Computed values

At the r²SCAN+rVV10 level, an F atom (bonded to B; F-B 1.37 Å; one of 2 alike) of intact adsorbed BF3 on (101)-oriented α-cristobalite SiO₂ with a single-silanol surface concentration of 4.9 × 10¹⁴ cm⁻² (coverage 0.61 per nm²) shows a vertical position with respect to the top non-H surface atom prior to adsorption of 1.1 Å.

At the r²SCAN+rVV10 level, an F atom (in F4P; bonded to P; F-P 1.59 Å; one of 2 alike) of reacted PF5 (split into F4HOP (with OH from the slab, with no bond to the surface) and F (on Al)) on hydroxylated α-Al₂O₃(0001) termination with 15.3 μ-OH/nm² (coverage 0.73 per nm²) (remark: other products may be lower) shows a vertical position with respect to the top non-H surface atom prior to adsorption of 3.8 Å.

According to r²SCAN+rVV10, an O atom (in C4MoO4; bonded to C; O-C 1.17 Å; one of 2 alike) of reacted Mo(CO)6 (split into C4MoO4 (on Ir) and 2 × CO (on Ir)) on bare Ir(111) (coverage 0.98 per nm²) (remark: other products may be lower) has a vertical position with respect to the top non-H surface atom prior to adsorption of 2.8 Å.

According to r²SCAN+rVV10, an F atom (bonded to C; F-C 1.36 Å; one of 4 alike) of intact adsorbed hexafluorobutadiene on surface-hydroxylated m-HfO₂(1̄11) (2.3 OH_t and 2.3 OH_br per nm²) (coverage 0.76 per nm²) (remark: a bond of the surface opens) has a vertical position with respect to the top non-H surface atom prior to adsorption of 3.1 Å.